Calculated properties

| compound | space group | theory | electron effective mass along c [m0] | effective mass of electrons along the crystallographic b axis [m0] |
|---|---|---|---|---|
| SrCuF₅ | C2/c, no. 15 | DFT-r2SCAN | 1.4 | 13 |